Computed values

[r²SCAN] hexagonal Si2 Ta1 in #180, tantalum-site osmium (OsTa), chemical potentials bounded by the elemental phases or spontaneous vacancy formation, competing compounds not considered (remark: not checked against measurements): defect formation energy of dissolved Os, Ta-rich chemical potentials, bulk Os reference = 1.30 eV, defect formation energy of dissolved Os, Si-rich chemical potentials, bulk Os reference = -0.08 eV
[PBEsol on r2SCAN geometries] orthorhombic Si2 Ti1 in #63, silicon-site iridium (IrSi), lowest of the nonequivalent sites, elemental-reference or zero-vacancy-energy bounds for the rich limits, equilibrium with other compounds disregarded (remark: not checked against measurements): defect formation energy of dissolved Ir, Ti-rich chemical potentials, bulk Ir reference = -1.33 eV, defect formation energy of dissolved Ir, Si-rich chemical potentials, bulk Ir reference = -0.33 eV
[PBEsol on rescaled r2SCAN geometries] cubic Al1 Co1 in #221, argon interstitial defect (Ar_i), lowest-energy site, Ar coordinated by 2 Co and 4 Al, relative to Ar gas (remark: not checked against measurements; run without spin, though r2SCAN would give the crystal moments; the small cell strains the interstitial, raising its energy): dissolution energy neglecting zero-point vibrations = 12.73 eV, ZPE-corrected solution energy (ZPE from r2SCAN) = 12.80 eV
[RPBE on r2SCAN geometries] cubic Ni1 Si2 in #225, chromium interstitial defect (Cr_i) (remark: not checked against measurements): dissolution energy of Cr, referenced to bulk Cr = -0.01 eV
[HSE06 on r2SCAN geometries] additional rhodium atom in the amorphous La2O3 matrix, +3 charge state, Fermi level at the middle of the gap, averaged over supercells using the most stable site in each (remark: not checked against measurements; a learned potential made the glass; the glass settled further in some cells): solution energy relative to a free rhodium atom = -2.33 eV
[optB86b-vdW on r2SCAN geometries] cubic Ni3 Si1 in #221, nickel-site ruthenium (RuNi) (remark: not checked against measurements): solution energy of Ru relative to bulk Ru and bulk Ni = 0.91 eV
[RPBE on r2SCAN geometries] hexagonal B2 Ti1 in #191, titanium-site germanium (GeTi) (remark: not checked against measurements; may not be converged with the cell's size): solution energy of Ge relative to bulk Ge and bulk Ti = 6.90 eV
[RPBE on rescaled r2SCAN geometries] tetragonal O2 Ru1 in #136, V_O–N complex, N coordination: 3 Ru, incl. E_f(V_O) vs. elemental O, N source: NH3, H2 released (remark: not checked against measurements; run without spin, though r2SCAN would give the crystal moments): dissolution energy neglecting zero-point vibrations = 3.10 eV, ZPE-corrected solution energy (ZPE from r2SCAN) = 2.69 eV
[r2SCAN+rVV10 on rescaled r2SCAN geometries] cubic Co1 Si1 in #198, chlorine interstitial defect (Cl_i), lowest-energy Cl interstitial, CN = 2 Co + 2 Si, off-lattice displacement of host Si, Cl referenced to gas-phase Cl2 (remark: not checked against measurements; the small cell strains the interstitial, raising its energy): dissolution energy neglecting zero-point vibrations = 8.79 eV, ZPE-corrected solution energy (ZPE from r2SCAN) = 8.85 eV
[optB86b-vdW on r2SCAN geometries] cubic Al2 Au1 in #225, gold-site potassium (KAu), chemical potentials bounded by the elemental phases or spontaneous vacancy formation, competing compounds not considered (remark: not checked against measurements): defect formation energy of dissolved K, Au-rich chemical potentials, bulk K reference = 5.17 eV, defect formation energy of dissolved K, Al-rich chemical potentials, bulk K reference = 3.84 eV
[PBEsol on r2SCAN geometries] additional cobalt atom in the amorphous TiSi2O6 matrix, charge state 0, averaged over the lowest-energy site in each cell (remark: not checked against measurements; a learned potential made the glass; charge or spin leaves the guest in some cells; this method may prefer other sites): heat of solution relative to bulk Co = 2.38 eV, solution energy relative to a free cobalt atom = -3.44 eV
[PBEsol on r2SCAN geometries] orthorhombic Mo1 N1 in #62, molybdenum-site iridium (IrMo), chemical potentials bounded by the elemental phases or spontaneous vacancy formation, competing compounds not considered (remark: not checked against measurements; the perfect host can distort, which makes this less sure): defect formation energy of dissolved Ir, Mo-rich chemical potentials, bulk Ir reference = 3.30 eV, defect formation energy of dissolved Ir, N-rich chemical potentials, bulk Ir reference = 2.23 eV
[r2SCAN+rVV10 on rescaled r2SCAN geometries] Ta in P42/mnm, interstitial S, most stable site, S next to 7 Ta, S taken from H2S with release of H2 (remark: not checked against measurements): dissolution energy neglecting zero-point vibrations = -0.59 eV, ZPE-corrected solution energy (ZPE from r2SCAN) = -0.66 eV
[optB86b-vdW on r2SCAN geometries] cubic C1 Hf1 in #225, gold interstitial defect (Au_i) (remark: not checked against measurements; it pushes an atom of C off its site): dissolution energy of Au, referenced to bulk Au = 7.82 eV
[optB86b-vdW on r2SCAN geometries] NbSi2 in P6222, K on Nb's site, rich limits set by the pure elements or spontaneous vacancies, ignoring other compounds (remark: not checked against measurements): defect formation energy of dissolved K, Nb-rich chemical potentials, bulk K reference = 6.57 eV, defect formation energy of dissolved K, Si-rich chemical potentials, bulk K reference = 4.98 eV
[r2SCAN+rVV10 on rescaled r2SCAN geometries] tetragonal Al3 Ru2 in #139, V_Ru–Br complex, Br with 4 Ru and 5 Al neighbors, one Al leaving its site to form the antisite Al_Ru, incl. vacancy formation, μ_Br from HBr consumed and H2 released, μ_Ru from pure Ru (remark: not checked against measurements): dissolution energy neglecting zero-point vibrations = 4.75 eV, ZPE-corrected solution energy (ZPE from r2SCAN) = 4.76 eV